{"formula": "V2O5", "sg": "C2/m, no. 12", "xc": "r2SCAN+U+rVV10", "magnetization M [Bohr magnetons per atom]": 0.00}
{"formula": "KCu2AsS4", "sg": "I-42m, no. 121", "xc": "r2SCAN+rVV10", "density [g/cm3]": 3.74, "formation energy with respect to competing phases [meV atom⁻¹]": 94, "cohesion energy [eV/atom]": 3.53}
{"formula": "BeGa2SnAs4", "sg": "Pmn21, no. 31", "xc": "r2SCAN", "magnetization M [Bohr magnetons per atom]": 0.00}
{"formula": "BeSi4O9", "sg": "C2, no. 5", "xc": "HSE06", "calculated direct gap Eg^dir [eV]": 7.75, "density [g/cm3]": 2.59, "formation energy with respect to competing phases [meV atom⁻¹]": 23}
{"formula": "CsTi12Mo6N21", "sg": "P-31m, no. 162", "xc": "r2SCAN", "bulk modulus [GPa]": 146}
{"formula": "Ca10(AsO4)6(O2)", "sg": "P1", "xc": "r2SCAN+rVV10", "hole self-trapping energy [eV]": 1.58, "self-trapped hole (STH) level above Ev [eV]": 3.00}
{"formula": "Sr2LaSbS2", "sg": "P-3m1, no. 164", "case": "(01-13) surface plane", "xc": "r2SCAN+rVV10", "surface formation energy [J m⁻²]": 0.60}
{"formula": "FeCo3Ga4", "sg": "P4/mmm, no. 123", "xc": "r2SCAN", "bulk modulus [GPa]": 159}
{"formula": "AlTeI", "sg": "Pnma", "case": "Sb on Te's site", "xc": "r2SCAN+rVV10, against HSE06's band edges", "donor transition level below the conduction band minimum [eV]": 2.69, "acceptor ionization energy [eV]": 1.13, "energy separation between the deepest defect level and the nearest band edge [eV]": 1.13}
{"formula": "Bi2Po3", "sg": "C2/m, no. 12", "xc": "r2SCAN+D4", "magnetization M [Bohr magnetons per atom]": 0.00}
{"formula": "RbNaLi6Si8O20", "sg": "P2/m, no. 10", "xc": "r2SCAN+rVV10", "bulk modulus [GPa]": 53}
{"formula": "AgInSi2As4", "sg": "I-4, no. 82", "xc": "HSE06", "calculated direct gap Eg^dir [eV]": 0.90}